[PET-MAD-S 1.6 (machine-learned potential)] GaAlSc2N4 in Pm, No. 6, at 5 GPa: V/N = 11.7 A^3/atom
[PBEsol+DMFT] Fe2CrCSn in P4/mmm, No. 123, -2% biaxial strain in the (001) plane: largest long-lived d-shell local moment in the paramagnetic state = 0.861 Bohr magnetons, largest instantaneous d-shell magnetic moment = 2.065 Bohr magnetons, effective mass enhancement = 2.369